DFT results

amorphous Ga₂O₃ (a-Ga₂O₃), O atom (bonded to 3 Ga at 1.85 to 1.93 Å) (the higher in coupling of 2 such), defect-free, melt-quenched sample 3 by r2SCAN with semicore states (remark: such values missed their lab check; a learned potential made the glass) => electric quadrupole coupling constant C_Q of the O-17 nucleus 5.89 MHz
polar orthorhombic ZrO₂ with Si substituting for 6.25% of the cations, coherently strained (001) film, -2% biaxial, disorder represented by one Zr₃₀Si₂O₆₄ quasirandom cell, single ferroelectric domain, 1-axis long, 3-axis parallel to the fluorite-referenced polarization by r²SCAN (remark: not checked against measurements) => second-order elastic constant C11 351 GPa, second-order elastic constant C22 389 GPa, second-order elastic constant C33 410 GPa, second-order elastic constant C23 144 GPa, second-order elastic constant C13 116 GPa, second-order elastic constant C12 155 GPa
wurtzite GaN (#186), F incorporated on the N sublattice, charge +1, spin 1/2, about Cs symmetry, nucleus: F with 3 Ga at 2.05 to 2.07 Å, part of the defect, 2.67 Å from the atom with the most spin by HSE (remark: this charge is never the stable one) => atomic spin population (Voronoi partitioning) 0.136 electrons, s-projected spin magnetization within the atom's PAW sphere 0.015 electrons, net p-electron spin within the atom's projector augmented-wave sphere 0.030 electrons
Ni(CH₂CHCH₂)₂(ads) on Ni(111) by detailed balance with unit sticking on r2SCAN+rVV10//rev-vdW-DF2 (remark: the same calculation in rev-vdW-DF2 missed its lab check on binding energies) => log10(k_des/s⁻¹) at 200 °C -7.5, log10(k_des/s⁻¹) at 300 °C -3.1, log10(k_des/s⁻¹) at 400 °C 0.0
gas-phase reaction TiBr(OMe)3 → Ti(OMe)3 + Br by a collision-limit estimate on PBE0-D3(BJ) (remark: not checked against measurements) => log10 of the upper-bound first-order rate constant (s⁻¹) in the high-pressure limit at 200 °C -19.9, log10 of the upper-bound first-order rate constant (s⁻¹) in the high-pressure limit at 300 °C -13.2, log10 of the upper-bound first-order rate constant (s⁻¹) in the high-pressure limit at 400 °C -8.4
wurtzite AlN (P63mc), Bi on Al's site, charge +2 by r2SCAN + T-matrix (remark: not checked against measurements; the defect's scattering is probably a little low; a weak resonance can come from the cell's size) => frequency of resonant phonon scattering 3.0 THz
alpha-As₂Se₃, In incorporated on the As sublattice, 4e Wyckoff site, 3 Se neighbours, mean distance 2.42 Å by G0W0@r2SCAN + r2SCAN+rVV10 relaxation energies (remark: a charge may not be stable; a lower state may be missing; not converged with the cell's size; not checked against measurements) => trap level E_t − E_v (−1/−2) 1.94 eV
O segregated at the Σ5 (310)[001] symmetric tilt grain boundary in fcc Cu, areal solute density 1/0.81 nm⁻² by r²SCAN (remark: not checked against measurements) => surface binding energy of the solute relative to an interstitial site in bulk Cu, negative for binding, at the most stable site on either fracture surface -2.18 eV
F atom loss from gas-phase ClOF⁻ to give ClO⁻ by ωB97M-V//ωB97X-D3(BJ) (remark: not checked against measurements) => ΔE of dissociation at 0 K 2.32 eV
free pair of neutral helium and lead atoms, lowest-energy state found, zero impact parameter, as a function of c.m. collision energy by scalar-relativistic ωB97M-V (remark: not checked against measurements; lacks spin-orbit coupling, which matters here) => r_min(E = 1 eV) 1.828 Å, r_min(E = 3 eV) 1.552 Å, r_min(E = 10 eV) 1.249 Å, r_min(E = 30 eV) 0.984 Å, r_min(E = 100 eV) 0.710 Å
amorphous Si₃N₄ surface with 4.3 NH₂ nm⁻² and 4.3 NH nm⁻², reaction [C5H7O2]* + MoCp2H2 → H* + [C5H7O2]MoH(C5H5)2 (MoCp2H2 = bis(cyclopentadienyl)dihydridomolybdenum) at a full inhibitor layer of acetylacetone (enol) (bound by Hacac + NH2* → C5H7O2* + NH3; 3.4 per nm²), less one molecule per cell,, 10 Pa gas pressure, 1.16 nm² cell by transition-state theory on rev-vdW-DF2//r2SCAN+rVV10 (remark: not checked against measurements; a higher saddle may lie on the way; a spectator ligand has slipped on or left its metal; an unconfirmed saddle; its edge-sharing tetrahedra may be unusually reactive; one patch of a glass that a learned potential made; the slab has a lower form; with estimated vibrations) => base-10 logarithm of the unimolecular rate constant from the adsorbed state in s⁻¹ at 250 °C -32.1
alpha-cristobalite SiO₂ (101) surface, single silanol coverage 4.9 /nm², reaction O-Si(nPr)Cl2* + H2O + H2O → O-Si(nPr)Cl(OH)* + HCl + H2O (co-reactant's ligand exchange; following O-H* + Si(nPr)Cl3 → O-Si(nPr)Cl2* + HCl; the grafted Si is bonded to one O of the surface), surface cell area 1.63 nm² by r2SCAN+rVV10 (remark: this method missed its lab check on barriers; a higher saddle may lie on the way; a lower path may exist) => surface reaction barrier from the adsorbed reactant, E_act 0.93 eV, TS energy vs. separated reactants -0.34 eV, reverse barrier from the adsorbed products 0.79 eV, overall reaction barrier, maximum energy rise from any state to a subsequent state, including product desorption 1.02 eV
gas-phase ion-pair formation e⁻ + HfCpMe2 → HfCpMe⁺ + CH3⁻ + e⁻ by CCSD(T)//ωB97X-D3(BJ) (remark: not checked against measurements) => thermochemical onset at 0 K 9.13 eV
the reaction Ti(CH3NCH2)(N(CH3)2)2(Cp)* → Ti(N(CH3)2)2(Cp)* + CH3NCH2* on Al-terminated γ-TiAl(110) by rev-vdW-DF2 (remark: this method missed its lab check; the program warned about an electronic state) => transition-state energy relative to the adsorbed reactant 0.40 eV
free pair of neutral iron and indium atoms, lowest-energy state found, zero impact parameter, as a function of c.m. collision energy by scalar-relativistic LDA (remark: not checked against measurements) => r_min(E = 1000 eV) 0.609 Å, r_min(E = 3000 eV) 0.4356 Å
W(110) (clean surface), reaction SiH3(NiPr2) → SiH2(NiPr2)* + H* (SiH3(NiPr2) = (diisopropylamino)silane) at a full inhibitor layer of butanethiol (bound by BuSH → C4H9* + S* + ½ H2; 2.7 per nm²), 1.48 nm² surface unit cell by r2SCAN+rVV10 (remark: not checked against measurements; a higher saddle may lie on the way; the inhibitors move aside, over an unknown barrier) => apparent activation energy relative to the separated reactants -1.40 eV, E_TS − E_IS, with the adsorbed state as initial state (IS) 0.01 eV
Mo(110) (clean surface), bis(cyclopentadienyl)dihydridomolybdenum adsorbed on a full inhibitor layer of bis(dimethylamino)dimethylsilane (bound by SiMe2(NMe2)2 → SiC6H17N2* + ½ H2; 2.0 per nm²), less one molecule per cell,, 1.54 nm² surface unit cell by r2SCAN+rVV10 (remark: not checked against measurements) => adsorption energy for molecular (undissociated) adsorption, negative if favourable -2.19 eV
hydroxylated m-HfO₂(1̄11) with 2.3 terminal and 2.3 bridging OH groups per nm², band of the bend of OH bonded to two Hf (the higher in wavenumber of 2 such; one mode per cell) at the reacting site after the step O-H* + O-HfCl3* → (O)2HfCl2* + HCl (earlier: HfCl4 binds at O-H and loses Cl as HCl), 1.3 nm² supercell by GGA-PBEsol (remark: not checked against measurements; the product may have lower forms) => IR intensity per cell with the field normal to the surface 0.5 km/mol
In-doped wurtzite AlN (8.33% of cations replaced), dopants in full columns along [0001], relaxed lattice, Al₄₄In₄N₄₈ simulation cell by r2SCAN+rVV10 => static dielectric constant perpendicular to c at fixed strain 8.08, clamped static relative permittivity along the c axis 9.48
aqueous oxidation of the Si-Si bond of SiF-Si across the dimer of a nine-atom cage cut from Si(100) and capped with H (a cluster model of silicon) by H2O2, 3 additional explicit water molecules, 1 M etchant, stepwise oxidation by r2SCAN-D4/SMD//B3LYP-D4 (remark: this method missed its lab check; in ωB97M-V/SMD it lies below a neighboring minimum, so is no barrier from that side) => relative Gibbs energy of TS1 (Si-O bond forming and H transfer, 25 °C, separated reactants taken as zero) 49.9 kJ mol⁻¹
In at the coincidence interface of Cu(111) with Ta-terminated WC-type TaN(0001), most stable site, one solute atom per 0.66 nm², matched at 4:3 surface cells, rotated by 30°, TaN strained by -0.6% and -0.6% by r²SCAN (remark: an idealized interface, with no sites tried inside the TaN) => nearest Cu neighbor distance of the In solute 2.57 Å, net atomic charge of the In solute (Bader) 0.40 e, Hirshfeld magnetic moment of the In solute 0.00 μB, Voronoi volume of the In solute 12.7 Å3
an isolated pair of neutral Sn and Tl atoms, lowest electronic state found, head-on collision, by centre-of-mass energy by scalar-relativistic CCSD(T) (remark: not checked against measurements) => r_min(E = 300 eV) 1.035 Å
amorphous In-Ga-Zn oxide (In:Ga:Zn = 2:1:1), Ga atom (neighbours O at 1.82, 1.83, 1.84 and 1.89 Å; nearest metal Zn at 3.01 Å), defect-free, quenched sample 3 by r²SCAN (remark: not checked against measurements; a learned potential made the glass) => initial-state Ga 1s core-level shift (CLS) from the mean Ga binding energy in the defect-free film -0.24 eV
anatase TiO₂ (#141), Fe incorporated on the Ti sublattice, charge +2, spin 2, about Cs symmetry, nucleus: O with 1 Fe at 1.83 Å and 2 Ti at 2.04 to 2.06 Å, 1.83 Å from the atom with the most spin, mean of 2 alike by r2SCAN on HSE06 geometries (remark: a lower, rearranged state exists; in a test radical the isotropic part was over 25% off the all-electron value) => isotropic hyperfine parameter a for ¹⁷O -9.42 MHz, ¹⁷O anisotropic hfi parameter (A∥ − a)/2 -6.53 MHz